First-principles data

HfTi3Co2Au2 (space group Cm) (at 15 GPa) was studied in r2SCAN, where its density of states within about 0.4 eV of the Fermi energy equals 0.740 states/eV per atom.
the Mg-Y-Zn-Cd compound MgY₂Zn₂Cd₂ (space group P1̄) was studied in PBEsol, where its density of states within about 0.4 eV of the Fermi energy equals 0.590 states/eV per atom.